Simulation summary

Calculations on Zn4Sb2O9 (P-3c1) with r²SCAN yield a magnetic moment of 0.00 μB per atom.